DFT results

Q: What does transition-state theory on RPBE with r²SCAN+rVV10's prefactor give for a single Na adatom on Ag(111) (remark: the same calculation in r2SCAN+rVV10 missed its lab check on barriers; only a scale, as the barrier is under 3 kT)?
A: The rate per path of hopping in the easiest direction (25 °C) is 7e+11 s⁻¹, the rate per path of hopping in the easiest direction (100 °C) is 7.6e+11 s⁻¹, the rate per path of hopping in the easiest direction (250 °C) is 8.4e+11 s⁻¹ and the rate per path of hopping in the easiest direction (400 °C) is 8.9e+11 s⁻¹.

Q: What does transition-state theory on PBEsol give for the Co adatom on pseudomorphic 2 ML Ni/Cu(111) (remark: not checked against measurements; the added element's arrangement is assumed)?
A: The rate per path of hopping in the easiest direction (25 °C) is 1.8e+10 s⁻¹ and the rate per path of hopping in the easiest direction (100 °C) is 5.1e+10 s⁻¹.

Task: estimate the transition-state theory on r²SCAN+rVV10 with PBEsol's prefactor result for Mn_1 on Pd(100) (remark: this method missed its lab check on barriers; the slab's magnetism may be an artefact).
Answer: rate per path of hopping in the easiest direction (25 °C) 0.59 s⁻¹, rate per path of hopping in the easiest direction (100 °C) 220 s⁻¹, rate per path of hopping in the easiest direction (250 °C) 190000 s⁻¹ and rate per path of hopping in the easiest direction (400 °C) 8.1e+06 s⁻¹

Task: estimate the transition-state theory on rev-vdW-DF2 with r²SCAN+rVV10's prefactor result for Ga/graphene (single adatom) (remark: the same calculation in r2SCAN+rVV10 missed its lab check on barriers).
Answer: rate per path of hopping in the easiest direction (25 °C) 4.7e+10 s⁻¹

Task: estimate the transition-state theory on PBEsol with r²SCAN+rVV10's prefactor result for a lone Ag adatom on 3% biaxially compressed Pt(111) (remark: not checked against measurements; only a scale, as the barrier is under 3 kT).
Answer: rate per path of hopping in the easiest direction (250 °C) 1.5e+11 s⁻¹ and rate per path of hopping in the easiest direction (400 °C) 2.4e+11 s⁻¹

Q: What does transition-state theory on PBEsol with r²SCAN+rVV10's prefactor give for the W monomer on Ta(110) with a quarter of the first-layer atoms replaced by Mo (remark: not checked against measurements; the added element's arrangement is assumed)?
A: The rate per path of hopping in the easiest direction (25 °C) is 7e-11 s⁻¹, the rate per path of hopping in the easiest direction (100 °C) is 2.3e-06 s⁻¹, the rate per path of hopping in the easiest direction (250 °C) is 0.34 s⁻¹ and the rate per path of hopping in the easiest direction (400 °C) is 240 s⁻¹.

Q: What does transition-state theory on PBEsol with r²SCAN+rVV10's prefactor give for Ag₁ on bare wurtzite ZnO(10-10) (remark: the same calculation in r2SCAN+rVV10 missed its lab check on barriers; only a scale, as the barrier is under 3 kT)?
A: The rate per path of hopping in the easiest direction (25 °C) is 1.5e+11 s⁻¹, the rate per path of hopping in the easiest direction (100 °C) is 2.2e+11 s⁻¹, the rate per path of hopping in the easiest direction (250 °C) is 3.4e+11 s⁻¹ and the rate per path of hopping in the easiest direction (400 °C) is 4.4e+11 s⁻¹.

Q: What does transition-state theory on r²SCAN+rVV10 give for a lone Au adatom on 1.5% biaxially compressed Mo(110) (remark: not checked against measurements)?
A: The rate per path of hopping in the easiest direction (25 °C) is 4.9e+07 s⁻¹, the rate per path of hopping in the easiest direction (100 °C) is 3.2e+08 s⁻¹, the rate per path of hopping in the easiest direction (250 °C) is 2.7e+09 s⁻¹ and the rate per path of hopping in the easiest direction (400 °C) is 8.9e+09 s⁻¹.

Q: What does transition-state theory on RPBE with PBEsol's prefactor give for a single Zr adatom on Ti(0001) (remark: the same calculation in r2SCAN+rVV10 missed its lab check on barriers; only a scale, as the barrier is under 3 kT)?
A: The rate per path of hopping in the easiest direction (100 °C) is 5e+10 s⁻¹, the rate per path of hopping in the easiest direction (250 °C) is 1.1e+11 s⁻¹ and the rate per path of hopping in the easiest direction (400 °C) is 1.6e+11 s⁻¹.

Task: estimate the transition-state theory on RPBE with PBEsol's prefactor result for Al_1 on Rh(110) (remark: the same calculation in r2SCAN+rVV10 missed its lab check on barriers).
Answer: rate per path of hopping in the easiest direction (25 °C) 1.7e+08 s⁻¹, rate per path of hopping in the easiest direction (100 °C) 1.2e+09 s⁻¹, rate per path of hopping in the easiest direction (250 °C) 1.2e+10 s⁻¹ and rate per path of hopping in the easiest direction (400 °C) 4e+10 s⁻¹

Task: estimate the transition-state theory on RPBE with PBEsol's prefactor result for H_1 on Ru(10-10) (remark: the same calculation in r2SCAN+rVV10 missed its lab check on barriers; the program warned about an electronic state; the slab's magnetism may be an artefact).
Answer: rate per path of hopping in the easiest direction (25 °C) 1e+11 s⁻¹ and rate per path of hopping in the easiest direction (100 °C) 2.7e+11 s⁻¹

Task: estimate the transition-state theory on r²SCAN+rVV10 result for a single Mn atom adsorbed on the Al(111) surface at a biaxial tensile strain of 1.5% (remark: not checked against measurements; only a scale, as the barrier is under 3 kT).
Answer: rate per path of hopping in the easiest direction (25 °C) 4.2e+11 s⁻¹, rate per path of hopping in the easiest direction (100 °C) 6e+11 s⁻¹, rate per path of hopping in the easiest direction (250 °C) 8.8e+11 s⁻¹ and rate per path of hopping in the easiest direction (400 °C) 1.1e+12 s⁻¹

Q: What does transition-state theory on HSE06//r²SCAN+rVV10 with r²SCAN+rVV10's prefactor give for a single Hf adatom on bare MgO(100) (remark: the same calculation in r2SCAN+rVV10 missed its lab check on barriers; assumes that the spin changes freely along the path)?
A: The rate per path of hopping in the easiest direction (25 °C) is 0.30 s⁻¹, the rate per path of hopping in the easiest direction (100 °C) is 110 s⁻¹, the rate per path of hopping in the easiest direction (250 °C) is 89000 s⁻¹ and the rate per path of hopping in the easiest direction (400 °C) is 3.7e+06 s⁻¹.

Q: What does transition-state theory on HSE06//r²SCAN+rVV10 with r²SCAN+rVV10's prefactor give for a single Sn adatom on monolayer 1T-PtS2 (remark: the same calculation in r2SCAN+rVV10 missed its lab check on barriers; the program warned about an electronic state; may depend on the cell and k-mesh; assumes that the spin changes freely along the path)?
A: The rate per path of hopping in the easiest direction (25 °C) is 7.5e+08 s⁻¹, the rate per path of hopping in the easiest direction (100 °C) is 4e+09 s⁻¹, the rate per path of hopping in the easiest direction (250 °C) is 2.7e+10 s⁻¹ and the rate per path of hopping in the easiest direction (400 °C) is 7.7e+10 s⁻¹.

Task: estimate the transition-state theory on r²SCAN+rVV10 result for a single Mn adatom on monolayer MoTe2 (remark: this method missed its lab check on barriers).
Answer: rate per path of hopping in the easiest direction (25 °C) 3.1e+08 s⁻¹, rate per path of hopping in the easiest direction (100 °C) 2.1e+09 s⁻¹, rate per path of hopping in the easiest direction (250 °C) 1.9e+10 s⁻¹ and rate per path of hopping in the easiest direction (400 °C) 6.4e+10 s⁻¹

Task: estimate the transition-state theory on PBEsol with r²SCAN+rVV10's prefactor result for Ag_1 on Re(0001) (remark: the same calculation in r2SCAN+rVV10 missed its lab check on barriers).
Answer: rate per path of hopping in the easiest direction (25 °C) 1.1e+10 s⁻¹ and rate per path of hopping in the easiest direction (100 °C) 2.9e+10 s⁻¹